compound & case & method & remark & film thickness from the topmost atom of the uncoated substrate to the topmost atom of the monolayer, ignoring hydrogen [angstrom] \\
\hline
bare GaN(10-10) surface & ordered monolayer of the thiol C11H25NS (R-SH → RS* + H*, R = 11-aminoundecyl, H* on a surface anion), 4.06 molecules per nm², 2 per cell & rev-vdW-DF2 & this kind of calculation missed its lab check & 12.7 \\
bare β-Ga2O3(010) & ordered monolayer of the sulfonic acid C18H38O3S (R-SO3H → RSO3* + H*, R = octadecyl, H* on a surface anion), 2.91 molecules per nm², 2 per cell & rev-vdW-DF2 & this kind of calculation missed its lab check & 15.0 \\